Computed values

crystal  symmetry  functional  mean bond length between the Sn site and its 7 nearest neighbours [Å]
monoclinic ZrSnMoO6  Cm  r²SCAN  2.161